DFT-PBEsol gives the (001) face of CaMgIn in Pnma, #62 (4.4 Å film) a density of states within about 0.2 eV of the Fermi level of 1.192 states/eV per atom.
PET-OMat-S (machine-learned potential) predicts that NbFeNi2 in I4/mmm has a formation energy of -0.15 eV/atom.